Computed values

Calculations on tetragonal Ag4As (I4/m, no. 87) with r²SCAN yield an E_form of 0.09 eV atom⁻¹.
Calculations on orthorhombic Mn2Dy (Cmcm, no. 63) with r²SCAN yield an E_form of -0.09 eV atom⁻¹.
Calculations on orthorhombic Nb2BC (Cmcm, no. 63) with r²SCAN yield an E_form of -0.73 eV atom⁻¹.
With r²SCAN, we obtain for monoclinic Zr2ThCa3N6 (C2/m, no. 12) an E_form of -1.68 eV atom⁻¹.